{"formula": "Zn2HfO4(100) surface", "sg": "C2/m", "xc": "r²SCAN", "ionization potential [eV]": 6.28}
{"formula": "MoCoB", "sg": "Pnma", "xc": "GGA-PBEsol", "bulk modulus [GPa]": 333}
{"formula": "LuPt2Si2(102) surface", "sg": "I4/mmm", "xc": "r²SCAN", "surface energy [J/m2]": 1.31}
{"formula": "Rh7MoSe36Cl24", "sg": "P1", "xc": "HSE06", "calculated least direct gap [eV]": 2.16}
{"formula": "TaAuBe", "sg": "Cmcm", "case": "(010) surface", "xc": "RPBE", "remark": "on (010), nearest to Au", "barrier to splitting gaseous H2 in RPBE [eV]": 0.40}
{"formula": "SrSb2", "sg": "C2/m", "xc": "r²SCAN", "magnetic moment [μB/atom]": 0.00}
{"formula": "AgCuHgGeS4", "sg": "I-4", "xc": "a search for surface states (r2SCAN)", "remark": "may differ on a face or cut of like energy; a narrow gap among heavy atoms, without spin-orbit coupling", "calculated reach of empty surface states into the gap [eV]": 0.00, "calculated reach of filled surface states into the gap [eV]": 0.00, "calculated part of the gap that surface states fill [eV]": 0.00}
{"formula": "BaGa(BO3)F2", "sg": "P63/m", "case": "Ga-site Mg (MgGa)", "xc": "the study of a defect (r2SCAN, along one configuration coordinate)", "width of the defect's emission band at half its height, at 300 K [eV]": 0.87, "defect's Huang-Rhys factor": 18.7}
{"formula": "Sr3InAs3", "sg": "Cmce", "xc": "r²SCAN", "bulk modulus [GPa]": 43}
{"formula": "Cu3SiSe4", "sg": "I-42m", "xc": "r²SCAN", "bulk modulus [GPa]": 75}
{"formula": "Sr2La2O5", "sg": "Cmcm", "case": "neutral O vacancy defect (VO)", "xc": "r²SCAN", "change of the net moment by a vacancy [μB]": 0.00}
{"formula": "Tb2Ir5P2", "sg": "P4/mmm", "xc": "r²SCAN", "remark": "4f moments left out", "magnetic moment [μB/atom]": 0.00}